We ran r²SCAN on ScCsS<sub>2</sub> (R-3m) and found that its mean atomic volume is 25.9 Å^3/atom.

When NiCo (Pm-3m) is calculated with PBEsol+DMFT, the computed E<sub>gap</sub> is 0.00 eV.

When LiMgLaPd2 (I-4m2) (-0.8% uniaxial strain along [100]) is calculated with WC, the computed E<sub>gap</sub> is 0.00 eV.

We ran HSE on LuBaTe<sub>2</sub> (P4/mmm) (remark: doubtful: it includes the strain energy of another functional's geometry) and found that its ΔH<sub>f</sub> is -1.42 eV atom⁻¹.